First-principles data

Li₂BaSrAs₂ (P3̄m1) by N12 (remark: doubtful) => static dielectric constant 32.6